Task: estimate the HSE result for Ta4VCr2N7 (C2/m).
Answer: largest spin moment on one atom 2.367 μB